{"compound": "am-Ga2O3", "system": "Ga atom (bonded to 4 O; 2.57 Å from the defect) at interstitial H (charge +1; as a hydroxyl; nearest metals Ga at 2.4 Å, Ga at 2.4 Å, Ga at 2.5 Å, Ga at 2.5 Å and Ga at 2.6 Å)", "method": "r²SCAN", "remark": "such values missed their lab check; a learned potential made the glass", "quadrupole coupling C_Q of ⁷¹Ga [MHz]": 13.2, "field-gradient asymmetry η": 0.80}
{"compound": "amorphous Ga-Zn-O with Ga:Zn = 5:1", "system": "Ga atom (bonded to 5 O; 3.89 Å from the defect) at interstitial H (charge -1; as H on metal; nearest metals Ga at 1.6 Å, Zn at 1.9 Å, Ga at 3.0 Å, Ga at 3.2 Å and Ga at 3.2 Å)", "method": "HSE06 on r2SCAN geometries", "remark": "such values missed their lab check; a learned potential made the glass; usually not the lowest form at this charge", "quadrupole coupling C_Q of ⁷¹Ga [MHz]": -22.1}